First-principles data

Calculations on the Ca-Ni-Sn compound CaNiSn (P4/nmm) (under uniaxial strain of +2% in the [001] direction, other dimensions fixed) with PBEsol yield a density of states within about 0.2 eV of the Fermi level of 0.731 states/eV per atom, an energy relative to the unstrained cell of 2.258 meV/atom and a uniaxial stress, positive in tension of 1.722 GPa.

With AM05+SOC, we obtain for NbRuCoTi (F-43m) (remark: not the ground state) a density of states within about 0.2 eV of the Fermi level of 0.816 states/eV per atom, a largest spin moment on one atom of 1.214 μB and a largest orbital moment on one atom, in size of 0.058 μB.

With rev-vdW-DF2, we obtain for ordered Mg0.5Zn1.5La (P4/mmm) a density of states within about 0.2 eV of the Fermi level of 0.790 states/eV per atom.

With MS-B86bl, we obtain for Ti4AuHgC2 (P-6m2) a density of states within about 0.2 eV of the Fermi level of 0.622 states/eV per atom.

Calculations on RbIrAsO6 (P312) with PBEsol yield a density of states within about 0.2 eV of the Fermi level of 0.523 states/eV per atom, a spin polarisation near the Fermi level of 43.90 % and a largest spin moment on one atom of 0.551 μB.

With PBEsol, we obtain for the strontium silver arsenide SrAg6As2 (P4/mmm) (at 3 gigapascals) a density of states within about 0.2 eV of the Fermi level of 0.343 states/eV per atom.

Calculations on ZnSbAs (P3m1) (biaxially strained by -3% in the (0001) plane) with optPBE-vdW yield a density of states within about 0.2 eV of the Fermi level of 0.370 states/eV per atom, a mean Fermi velocity of 9.283 10⁵ m/s, an energy relative to the unstrained cell of 11.88 meV/atom and a mean in-plane stress, positive in tension of -2.836 GPa.

With r2SCAN, we obtain for the Sr-Zn-Ga compound Sr4Zn3Ga (Pmm2) a density of states within about 0.2 eV of the Fermi level of 0.792 states/eV per atom, a shear modulus (Hill average) of 13.60 GPa, a Young's modulus (Hill average) of 35.20 GPa, a Poisson's ratio (Hill average) of 0.294, a longitudinal speed of sound in a polycrystal of 3.370 km/s and a transverse speed of sound in a polycrystal of 1.820 km/s.

Calculations on the molybdenum arsenide Mo2As3 (C2/m) (biaxially strained by +1.6% in the (001) plane) with HSE06 yield a density of states within about 0.2 eV of the Fermi level of 0.288 states/eV per atom.

With HSE06, we obtain for the Ca-Mg-Ni-Al compound Ca2MgNi4Al3 (P-4m2) a density of states within about 0.2 eV of the Fermi level of 0.338 states/eV per atom.

Calculations on SrMg4Ge3 (P4/mmm) with LDA yield a density of states within about 0.2 eV of the Fermi level of 0.191 states/eV per atom.

Calculations on the Ba-Mn-Al-In compound BaMnAlIn2 (P4/mmm) with r2SCAN yield a density of states within about 0.2 eV of the Fermi level of 0.385 states/eV per atom.